Compound	Space group	System	Method	Remark	Result	measured
clean Cu(111) surface	-	(cyclopentadienyl)tris(dimethylamido)hafnium adsorbed on a full inhibitor layer of iodoethane (bound by EtI → C2H5* + I*; 2.7 per nm²), 1.48 nm² cell	rev-vdW-DF2//r2SCAN+rVV10	not checked against measurements	energy of molecular adsorption, with negative values meaning bound -0.70 eV	-
cleavage of the Co(NH₂)–NH₂ bond in gas-phase Co(NH₂)₂	-	-	CCSD(T)//ωB97X-D3(BJ)	not checked against measurements	bond dissociation energy at 0 K 3.71 eV	-
oxygen vacancy with incorporated hydrogen near the interface between amorphous Al₂O₃ and the amorphous In₃GaZn₂O₈ beneath it	-	0.6 Å into the amorphous In3GaZn2O8 from interface 2	r2SCAN	one site in one model; a lower structure may be missing; not checked against measurements	EB, positive when bound, relative to interstitial H 5.3 Å deep in amorphous In₃GaZn₂O₈, EF = E_CBM of amorphous In₃GaZn₂O₈ -0.84 eV	-
the gas-phase dissociative ionization e⁻ + OsO3 → OsO2⁺ + O + 2 e⁻	-	-	B2GP-PLYP-D3(BJ)//ωB97X-D3(BJ)	not checked against measurements	thermodynamic threshold energy at 0 K 16.17 eV	-
Mo(C₆H₆)(CO)₃(g) + 6 HCOOH(g) → Mo(s) + 15 CO(g) + 9 H₂(g)	-	-	r2SCAN+rVV10//rev-vdW-DF2	this method missed its lab check, putting depositions too far uphill	ΔE_rxn (electronic) 18.52 eV; free energy of reaction, ΔGr, at 200 °C and a partial pressure of 1 bar for each gas 4.51 eV; free energy of reaction, ΔGr, at 300 °C and a partial pressure of 1 bar for each gas 2.13 eV; free energy of reaction, ΔGr, at 400 °C and a partial pressure of 1 bar for each gas -0.26 eV	-
Si(001)-(2×1):H with one C atom in the nearest like top-layer position not directly bonded to the reaction site, which is itself not part of the H coverage	-	reaction Ge2H6(g) → GeH3* + GeH3* (dissociative adsorption) at the two atoms of one dimer (bare Si and bare Si), 2.36 nm² cell	r2SCAN+rVV10	this method missed its lab check on barriers; a lower path may exist; other bonds change too; the product isn't quite the equation's	barrier for the reverse reaction 1.43 eV	-
monoclinic ZrO₂	P2₁/c, #14	Ti-on-Zr substitution, charge -2, spin 1, about C1 symmetry, nucleus: O with 3 Zr at 2.11 to 2.19 Å and 1 Ti at 2.31 Å, 2.31 Å from the atom with the most spin	r2SCAN on HSE06 geometries	in a test radical the isotropic part was over 25% off the all-electron value	isotropic ¹⁷O HFCC 0.14 MHz; axial component of the ¹⁷O hyperfine tensor, (A∥ − A_iso)/2 0.53 MHz	-
SiO₂(101) surface (α-cristobalite) bearing 4.9 OH/nm² as single silanols	-	reaction O-Hf(C5H5)(NMe2)2* + NH2 → O-Hf(C5H5)(NMe2)(NMeCH2)* + NH3 (hydrogen abstraction by a radical; following O-H* + HfCp(NMe2)3 → O-Hf(C5H5)(NMe2)2* + HNMe2; the grafted Hf is bonded to one O of the surface), 1.63 nm² cell	r2SCAN+rVV10	not checked against measurements	adsorption energy prior to reaction, negative for binding -0.20 eV; reaction energy after desorption of the gaseous product, relative to the separated reactants -0.78 eV; energy of reaction from isolated reactants to isolated products, at the best site identified -0.83 eV; reaction energy from separated reactants to adsorbed products, before desorption -1.05 eV; ΔE_des of the gaseous product 0.27 eV	-
Ir₃Ta	Pm3̄m, #221	CTB on (111)	r2SCAN	rough	excess volume per unit fault area, ΔV/A -0.02 Å	-
a-InGaZnO (In:Ga:Zn = 1:3:6)	-	Zn atom (bonded to 4 O; 3.29 Å from the defect) at an O vacancy holding one H (charge +1; as H on metal; the missing O was bonded to 1 Ga and 3 Zn; nearest metals Ga at 1.7 Å, Zn at 2.1 Å, Zn at 2.4 Å, Zn at 2.8 Å and Zn at 3.3 Å)	r2SCAN	not checked against measurements; a learned potential made the glass; without the cell's charged background, about 0.2 eV higher per unit of positive charge; with the core hole its sign may differ	Zn 1s BE shift (initial state only) vs. mean Zn BE of the defect-free film -0.09 eV; defect-induced initial-state shift in the Zn 1s binding energy of the same atom 0.01 eV	-
low-density non-crystalline InGaZnO₄ (mass density 5.53 g/cm³)	-	O atom (neighbours Ga at 1.82 Å (which has 4 O), Zn at 1.95 Å (4 O), Ga at 1.96 Å (3 O); 3.04 Å from the defect) at an O vacancy (charge 0; the missing O was bonded to 1 In and 2 Ga; nearest metals Ga at 1.5 Å, In at 1.7 Å, Ga at 2.5 Å, Zn at 3.3 Å and In at 3.4 Å)	HSE06 ΔSCF on r2SCAN geometries	not checked against measurements; a learned potential made the glass	O 1s chemical shift in binding energy, referenced to the average of all O sites in the defect-free film -0.19 eV	-
gas-phase dissociation Ir(EtCp)(CO)2 → Ir(EtCp)(CO) + CO	-	-	ωB97M-V//ωB97X-D3(BJ)	not checked against measurements; a ground state's spin is unsure	bond dissociation energy at 0 K 2.81 eV	-
a single W adatom on W(110) with Pb in a quarter of its top layer	-	-	r2SCAN+rVV10	the added element's arrangement is assumed	dTS(ad–W), shortest, lowest-barrier hop 2.24 Å; height above the topmost atom of the clean surface at the saddle point of the lowest-barrier hop 1.14 Å; atoms-in-molecules (AIM) charge at the saddle point of the minimum-barrier hop 0.05 e; adatom spin moment magnitude (Hirshfeld) at the lowest-barrier hopping saddle point 0.77 μ_B	-
rock salt MgO	-	Cl-on-O substitution, charge +1	r2SCAN	-	on-site IFC of Cl (isotropic) 15.2 eV/Å²	-
the gas-phase ion-pair formation e⁻ + BH(NH2) → BH⁺ + NH2⁻ + e⁻	-	-	r2SCAN-D4//ωB97X-D3(BJ)	not checked against measurements	thermodynamic threshold energy at 0 K 14.24 eV	-
D03 LaMg₃	-	-	r2SCAN	-	unit-cell parameter a 7.502 Å	a = 7.509 Å (BiF3 type)